With RPA+rSE@PBEsol//r2SCAN+rVV10, we obtain for SiH₄ adsorbed on the hydroxylated (0001) surface of α-Al₂O₃, with 15.3 bridging OH groups per nm² (intact molecule, surface coverage 0.73 nm^-2) (remark: not checked against measurements) an E_ads (negative for stable adsorption) of -0.29 eV. With transition-state theory on optB88-vdW//r2SCAN+rVV10, we obtain for the reaction O-H* + Hf(NMe2)4 → O-Hf(NMe2)3* + HNMe2 (Hf(NMe2)4 = tetrakis(dimethylamido)hafnium) at a full inhibitor layer of butylphosphonic acid (bound by BuPO3H2 + OH* → PC4H10O3* + H2O; 3.4 per nm²), less one molecule per cell, on a-TiO₂ slab with 4.1 surface OH per nm² (1.46 nm² surface unit cell, gas-phase pressure of 10 Pa) (remark: not checked against measurements; an unconfirmed saddle; one patch of a glass that a learned potential made; the reference layer relaxed to a lower form; the separated products may be too high; with estimated vibrations) a log10 of the net turnover frequency in s⁻¹ at 150 °C, neglecting competing reactions of -11.7, a log10 of the net turnover frequency in s⁻¹ at 250 °C, neglecting competing reactions of -9.7 and a log10 of the net turnover frequency in s⁻¹ at 350 °C, neglecting competing reactions of -8.4. Calculations on the aqueous cleavage of the Si-N bond of Si(NH2)3-N(CH3)SiH3 (a cluster model of SiCN) by acid hydrolysis with H3O⁺ (3 further explicit waters, etchant at 1 mol/L, associative path) with ωB97M-V/SMD//B3LYP-D4 (remark: this method missed its lab check) yield an electronic energy of the sixth intermediate relative to the separated reactants (adduct) of -167.5 kJ/mol, an electronic energy of the seventh transition state relative to the separated reactants (Si-N breaks) of -149.9 kJ/mol and a product complex (PC) electronic energy relative to infinitely separated reactants of -230.8 kJ mol⁻¹. With RPBE + Boltzmann transport, we obtain for CrB-type ZrAl (Cmcm) (remark: the same calculation in r2SCAN missed its lab check) a phonon-limited electrical resistivity along a at 295 K of 21.1 μΩ-cm, a phonon-limited electrical resistivity along b at 295 K of 55.7 μΩ-cm, a ρ_ph along the c axis at 295 K of 46.8 μΩ-cm and a direction-averaged phonon-limited resistivity at 295 K of 34.6 μΩ-cm. Calculations on an unsupported (001) nanosheet comprising 6 cationic layers of orthorhombic Pca21-Hf₀.₅Zr₀.₅O₂ (polar c axis, alternating Hf and Zr planes, 1×2 supercell, 3 OH⁻ adsorbed on the positive surface and 3 H⁺ on the negative surface per 53 Å² cell) with one-shot HSE06 on r2SCAN+rVV10 orbitals and geometries (remark: not checked against measurements; includes the effect of the field from its faces' net charge) yield a slab energy in excess of the bulk crystal and free H₂O at 0 K, divided by the total area of both surfaces of 0.767 J m⁻² and an E_form from bulk monoclinic P21/c and free molecular H₂O at 0 K of 277.6 meV per cation. With ωB97M(2)//PBE0-D3(BJ), we obtain for the gas-phase reaction Mo(MeCp)(CO)2(NO) + NH3 → Mo(NH2)(CO)2(NO) + MeCpH (remark: not checked against measurements; the saddle lies below the separated products; the barrier from the reactants' complex may be much higher) a Δ‡H (one step, 298 K, from separated reactants) of 163.5 kJ mol⁻¹. With scalar-relativistic ωB97M-V, we obtain for a pair of neutral He and V atoms in vacuum (lowest electronic state found, head-on collision, vs. center-of-mass energy) (remark: not checked against measurements) a closest-approach distance at 1000 eV of 0.2131 Å and a closest-approach distance at 3000 eV of 0.1108 Å. With rev-vdW-DF2//r2SCAN+rVV10, we obtain for the reaction NiBr2* → Ni vacancy + NiBr2(g) at a top Ni atom (originally bonded to 5 Cl) on (101̄4) NiCl₂ (1.44 nm^2 surface supercell) (remark: not checked against measurements) a desorption energy of the etching product of 2.75 eV. With HSE06 on r2SCAN geometries, we obtain for an O atom (bonded to 1 In, 1 Ga and 1 Zn; 2.06 Å from the defect) at interstitial H (charge -1; as a hydroxyl; nearest metals Ga at 2.4 Å, Zn at 2.7 Å, In at 2.7 Å, Ga at 2.9 Å and Ga at 3.0 Å) in InGaZnO₄ in the amorphous phase (remark: such values missed their lab check; a learned potential made the glass; metals trap two of the electrons, and in HSE06 such forms are almost never as stable as charge +1; includes a lasting rearrangement of the glass) a ¹⁷O quadrupolar coupling constant C_Q of 4.21 MHz. Calculations on N on Se's site in wurtzite CdSe (P63mc) with HSE06 (remark: spin-orbit coupling matters here, and is left out; a charge may not be stable; a lower state may be missing; not checked against measurements) yield an ε(+2/0) − E_v of 0.02 eV and an E_c − ε(+2/0) of 1.56 eV. Calculations on the reaction MoO(NH2)Cl2* → MoO(NH)Cl2* + H* on Mo/N-terminated β-Mo2N(001) with harmonic transition-state theory on RPBE//rev-vdW-DF2 yield a log10 of the forward rate constant in s⁻¹ at 200 °C of -0.1, a log10 of the forward rate constant in s⁻¹ at 300 °C of 2.3, a log10 of the forward rate constant in s⁻¹ at 400 °C of 3.9 and a lg(k_rev/s⁻¹) at 300 °C, site-normalised, unit coverages of 2.1. Calculations on an O atom (in Cl2HMoO2; bonded to Mo) of reacted MoO2Cl2 (split into Cl2MoO (on H and Si) and O (on Si)) on H-terminated Si(111) (one H per top-layer Si atom) (coverage = 0.87/nm2) with HSE06 ΔSCF on r2SCAN+rVV10 geometries (remark: its lab check passed, but had no case like this; other products may be lower; less sure, as electrons probably drifted into a level that the hole pulls down) yield a binding energy E_b of the oxygen 1s level with respect to the vacuum level of the surface without adsorbates (calibrated to one measured line) of 535.58 eV. Calculations on aluminum interstitial in amorphous MgSiO₃ (+1 charge state, Fermi level at the middle of the gap, averaged over supercells using the most stable site in each) with DD-PBE0 on r2SCAN geometries (remark: not checked against measurements; a learned potential made the glass) yield a solution energy referenced to the isolated Al atom of -4.79 eV. With HSE06-D3(BJ)//r2SCAN+rVV10, we obtain for the etch step (*O)3Si(CH3) + HF(g) → (*O)3SiF + CH4(g) (HF replacing CH3) on amorphous SiO2 with 4.1 Si-CH3 per nm² (at a site where one Si atom starts bonded to O at 1.62, O at 1.64, O at 1.67, C at 1.85 Å, 1.45 nm² cell) (remark: r2SCAN+rVV10 missed its lab check on barriers; may include the release of crowding strain; one patch of a glass that a learned potential made; one site of one small amorphous model) an activation energy from the adsorbed state of 1.91 eV, an energy of the TS referenced to the separated reactants of 1.51 eV and a reverse barrier height referenced to the adsorbed products of 3.30 eV. Calculations on the gas-phase dissociation GeMe3 → GeMe2 + CH3 with PBE0-D3(BJ)//ωB97X-D3(BJ) (remark: not checked against measurements; a structure keeps a stray imaginary mode) yield a D_0 of 2.12 eV. Calculations on a single Ru adatom on Cu(100) with a quarter monolayer of S with r2SCAN+rVV10 (remark: not checked against measurements; functionals disagree on its spin; the added element's arrangement is assumed) yield an activation energy for adatom hopping along the easiest direction of 1.149 eV. With RPBE, we obtain for Co at the (112̄1)[11̄00] symmetric tilt grain boundary in hcp Ru (1.19 solute atoms/nm²) (remark: the same calculation in r2SCAN missed its lab check) a lowest segregation energy E_seg,min with respect to the most stable solute site in bulk Ru (negative if bound) of -0.24 eV. Calculations on an extra O atom in amorphous Ru70Ta30 (in one cell, at the most stable site, with nearby atoms Ta 2.05, Ta 2.08, Ru 2.11, Ta 2.27, Ru 2.35 Å away, without zero-point energy) with PBEsol on rescaled r2SCAN geometries (remark: not checked against measurements; a learned potential made the glass) yield a dissolution energy per atom from gaseous triplet O₂ at the most stable site of -2.94 eV. With LDA, we obtain for wurtzite AlN with 8.33% Be on the cation sublattice and 8.33% O on the anion sublattice (stress-free, one Al₄₄Be₄N₄₄O₄ SQS, homogeneous ferroelectric reversal along the path through the layered-hexagonal nonpolar reference) (remark: not checked against measurements) a ΔE_sw (switching barrier) of 185.5 meV per formula unit, a relative energy of the reversed state (initial state = 0, dopants not redistributed) of -0.8 meV per formula unit and a spontaneous polarization P_s (half the switched charge along c) of 134.8 μC/cm². Calculations on layered hexagonal AlN alloyed with Zn and Zr (4.17% and 4.17% of the cation sublattice, respectively), flat layers imposed (0 GPa, Al₄₄Zn₂Zr₂N₄₈ quasirandom supercell, single configuration) with r2SCAN+rVV10 yield an average effective coordination number of N of 4.6 and a mean bond distance of N to its bonded neighbours of 1.956 Å. Calculations on the gas-phase addition MoOF4 + CH3OH → Mo(CH3O)(OH)F4 with PBE0-D3(BJ)//ωB97X-D3(BJ) (remark: not checked against measurements) yield an enthalpy change of the reaction at 298 K of -3.1 kJ mol⁻¹. Calculations on a Ga atom (bonded to 5 O at 1.85 to 2.06 Å) in a-In–Ga–Zn–O with cation ratio In:Ga:Zn = 3:1:1 (pristine, quenched model 3) with r2SCAN (remark: such values missed their lab check; a learned potential made the glass) yield a C_Q (e²qQ/h) of ⁷¹Ga of 16.3 MHz and an asymmetry parameter of the nuclear quadrupole interaction of 0.86. With B2GP-PLYP-D3(BJ)//ωB97X-D3(BJ), we obtain for the gas-phase dissociative electron attachment e⁻ + GaMe2(StBu) → GaMe(StBu) + CH3⁻ (remark: not checked against measurements) a thermochemical threshold E_th(0 K) of 3.13 eV. With RPBE, we obtain for B at the Σ3 (111)[1-10] symmetric tilt grain boundary in bcc Mo (1.45 solute atoms per nm²) (remark: the same calculation in r2SCAN missed its lab check) a lowest segregation energy E_seg,min with respect to the most stable solute site in bulk Mo (negative if bound) of -2.51 eV. With HSE06, we obtain for H at an interstitial site (Hᵢ) in wurtzite BeO (P6₃mc, no. 186) (net charge +1 e) (remark: its small supercell probably lowers the symmetry; rough, as an atom is too loosely held to be harmonic) a spring constant for stretching between hydrogen and the closest oxygen atom of 50.7 eV/Å², a spring constant for stretching between hydrogen and the closest beryllium atom of 3.3 eV/Å², a radial force constant k_r between H and each of the 2nd to 3rd closest neighbouring Be atoms of 2.0 eV/Å², a bond-stretching force constant k between H and its 4th closest Be atom of 1.9 eV/Å², a radial force constant k_r between H and each of the 2nd to 3rd closest neighbouring O atoms of -0.7 eV/Å² and a bond-stretching force constant k between H and its 4th closest O atom of -0.7 eV/Å². Calculations on a S-on-O substitution (SO) in monoclinic ZrO₂ (on O bonded to 3 Zr at 2.09 Å on average, magnetization 0 μB per cell at charge 0 and 1 μB per cell at charge -1) with HISS (remark: the host also self-traps holes; such values missed their lab check) yield a vertical emission energy for radiative capture of a hole by the defect in charge state -1 of 4.93 eV. With r2SCAN, we obtain for interstitial F at the (113) twin boundary in C54 TiSi2 (one solute atom per 0.72 nm², with a the shortest axis and c the longest) (remark: not checked against measurements) a ground-state-site segregation energy from an interstitial site in bulk TiSi₂ (negative if energetically favourable) of -2.58 eV. With CCSD(T)//ωB97X-D3(BJ), we obtain for the dissociation of gaseous In(OSiH₃) into In and SiH₃O (remark: not checked against measurements) a D_0 of 4.51 eV. Calculations on the monoclinic P21/c phase of ZrO₂ with 3.12% of the O atoms removed for charge compensation and 12.5% of the cations replaced by Y, layer by layer, in adjacent cation planes normal to the b axis of the ferroelectric phase (Zr₂₈Y₄O₆₂ supercell, zero stress) with r2SCAN+rVV10 yield an average clamped static dielectric constant of 19.3, a tr(ε_∞)/3 of 4.72, a smallest principal component of the clamped static dielectric tensor of 16.6, an intermediate principal value of the clamped static dielectric tensor of 20.4 and a largest principal static dielectric constant at fixed strain of 21.0. Calculations on the reaction N-SiH3* + N → N-SiH2* + NH (hydrogen abstraction by a radical; following N-H* + SiH3(NiPr2) → N-SiH3* + HNiPr2; the grafted Si is bonded to one NH of the surface) on β-Si₃N₄(0001) with NH₂ at 6.0 × 10¹⁴ cm⁻² and NH at 6.0 × 10¹⁴ cm⁻² (slab area 1.50 nm² per cell) with r2SCAN+rVV10 (remark: not checked against measurements) yield an activation energy from the adsorbed state of 0.37 eV, an E(TS) − E(separated reactants) of 0.25 eV, a reverse activation barrier E_a,r with respect to the adsorbed products of 0.23 eV and an effective activation barrier E_eff (maximum height of any state above any preceding state, desorption included) of 0.39 eV. Calculations on antipolar orthorhombic (Pbca) HfO₂ doped with 3.12 cat.% Ba, charge-compensated by oxygen vacancies on 1.56% of the O sites (epitaxially strained to the (111) plane of the polar phase at -3% biaxial strain, in its own lowest-energy orientation, single Hf₃₁BaO₆₃ SQS) with HSE06 on r2SCAN+rVV10 geometries (remark: not checked against measurements) yield a theoretical band-gap energy (counting any defect levels) of 5.76 eV. With B2GP-PLYP-D3(BJ)//ωB97X-D3(BJ), we obtain for the gas-phase EI fragmentation CHF₂CHF + e⁻ → [C₂HF₃]⁺ + H + 2e⁻ (parent molecule: 1,2,2-trifluoroethyl radical) (remark: not checked against measurements) a thermochemical threshold E_th(0 K) of 11.75 eV.